First-principles data

Crystal & Space group & Theory & Average volume per atom [Å3/atom] \\
\hline
CdZn3Te4 & R3m & BEEF-vdW & 31.9 \\